{"compound": "amorphous Al₂O₃ surface bearing 7.2 OH groups per nm²", "system": "reaction [CHO2]* + MoO2Cl2 → Cl* + [CHO2]MoO2Cl* at a full inhibitor layer of HCOOH (bound by HCOOH + OH* → CHO2* + H2O; 4.5 per nm²), 1.11 nm² slab cell, gas phase at 10 Pa", "method": "transition-state theory on HSE06-D3(BJ)//r²SCAN+rVV10", "remark": "not checked against measurements; an unconfirmed saddle; one patch of a glass that a learned potential made; other bonds change too; the product can fall back, so it assumes a further step that takes 1 s; the slab has a lower form; with estimated vibrations", "log10 of the net rate per site in s⁻¹, ignoring competing reactions (250 °C)": -8.0, "log10 of the net rate per site in s⁻¹, ignoring competing reactions (400 °C)": -9.4, "log10 of the net rate per site in s⁻¹, ignoring competing reactions (550 °C)": -10.2}
{"compound": "lanthanum bismuth nitride (La₂BiN)", "space_group": "P4/nmm", "system": "r2SCAN-optimized geometry", "method": "DFT (PBEsol)", "remark": "without dispersion, so weakly bound layers or chains may lie too far apart; it has a gap, or nearly one, in some functional, so may be no metal", "product ρλ of resistivity and mean free path (constant mean free path, along a) [×10⁻¹⁶ Ω m²]": 151, "product ρλ of resistivity and mean free path (constant mean free path, along c) [×10⁻¹⁶ Ω m²]": 132, "product ρλ of resistivity and mean free path (constant mean free path, from the conductivity's mean over directions) [×10⁻¹⁶ Ω m²]": 144}
{"compound": "Cl loss from SiBrCl* to give SiBr* and Cl* on Si-terminated C49-TiSi₂(021) (a axis shortest, b axis longest)", "method": "optB88-vdW//rev-vdW-DF2", "remark": "not checked against measurements", "reaction energy (each species adsorbed separately) [eV]": -0.62}
{"compound": "Mo(CO)₃(PF₃)⁺ → PF₃⁺ + Mo(CO)₃ (gas phase)", "method": "ωB97M-V//ωB97X-D3(BJ)", "remark": "not checked against measurements; far from the other functionals", "dissociation energy at 0 K [eV]": 4.99}
{"compound": "bixbyite In₂O₃", "system": "Ti substitutional on In adjacent to the O self-interstitial (Ti(In)–Oᵢ), most favourable atomic arrangement for each defect charge", "method": "HSE06 hybrid DFT", "remark": "not checked against measurements", "relaxation volume (charge +2, Fermi level at the valence band top) [Å³]": 3.3, "relaxation volume (charge +2, Fermi level at the conduction band bottom) [Å³]": 15.2}
{"compound": "Si", "system": "substitutional Au dopant adjacent to a substitutional C dopant (Au(Si)–C(Si)), charge -1, spin 1, about C3v symmetry, nucleus: Si with 4 Si at 2.35 to 2.37 Å, 3.82 Å from the atom with the most spin, mean of 6 alike", "method": "r²SCAN on HSE06 geometries", "net spin on the atom (in its Voronoi cell) [electrons]": 0.040}
{"compound": "β-phase Si₃N₄(0001) with surface group densities of 6.0 nm⁻² (NH₂) and 6.0 nm⁻² (NH)", "system": "reaction N-Hf(NEtMe)3* + NH3 → N-Hf(NH2)(NEtMe)2* + HNEtMe (co-reactant's ligand exchange; following N-H* + Hf(NEtMe)4 → N-Hf(NEtMe)3* + HNEtMe; the grafted Hf is bonded to one NH and one NH2 of the surface), 1.50 nm² slab cell", "method": "transition-state theory on ωB97M-V//r²SCAN+rVV10", "remark": "r2SCAN+rVV10 missed its lab check on barriers", "log10 of the rate constant of crossing the barrier in s⁻¹ (from the adsorbed state, 300 °C)": 5.2, "log10 of the rate constant of crossing the barrier in s⁻¹ (from the adsorbed state, 400 °C)": 6.4}
{"compound": "Zr vacancy on Si-terminated C49 ZrSi2(021)", "system": "ideal truncation of the bulk crystal", "method": "r2SCAN meta-GGA", "remark": "not checked against measurements; its lowest form is Si vacancy plus Si on Zr's site; a lower path may exist; a lower form of the defect may exist; another, rearranged cut of this plane is lower; this ideal face wouldn't be stable in equilibrium", "magnitude of the saddle's imaginary frequency (across [100]) [THz]": 2.4}
{"compound": "amorphous SiOCN with 11 at.% H (Si₄₀O₄₀N₁₈C₁₀H₁₄ model)", "system": "one Xe atom", "method": "rev-vdW-DF2 on r²SCAN+rVV10 geometries", "remark": "not checked against measurements; the glass is a bond-switching model", "barrier to permeation (highest point of the easiest path through the glass, relative to the free gas, median over 5 cells) [eV]": 2.50, "barrier to diffusion (highest point of the easiest path through the glass, relative to the lowest site, median over 5 cells) [eV]": 2.84}
{"compound": "gas-phase reaction SiH2Br2 + NH3 → SiHBr2(NH2) + H2", "method": "transition-state theory on ωB97M(2)//PBE0-D3(BJ)", "remark": "not checked against measurements; the barrier from the reactants' complex may be much higher", "log10 of the rate per molecule in s⁻¹ under 100 Pa of the co-reactant (200 °C)": -14.1, "log10 of the rate per molecule in s⁻¹ under 100 Pa of the co-reactant (300 °C)": -11.1, "log10 of the rate per molecule in s⁻¹ under 100 Pa of the co-reactant (400 °C)": -9.0}
{"compound": "w-GaN:Lu with Lu at 8.33% of cation sites", "system": "(0001) film, +3% biaxial strain, one Ga₄₄Lu₄N₄₈ SQS", "method": "r²SCAN+rVV10", "mean Bader charge of Ga [e]": 1.64, "mean Bader charge of Lu [e]": 1.98, "mean Bader charge of N [e]": -1.67}
{"compound": "O vacancy near the interfaces of Hf₀.₅Zr₀.₅O₂ over SiO₂ on Si(001)", "system": "1.7 Å into the amorphous SiO2 from interface 3, the second interface of SiO2 with Hf0.5Zr0.5O2, at a site bonded to 2 Si", "method": "HSE06 hybrid DFT", "remark": "one site in one model; not converged with the cell's size; this method missed its lab check; includes rebonding", "mass-weighted displacement ΔQ between the charge states (+2/0) [amu^½ Å]": 12.3}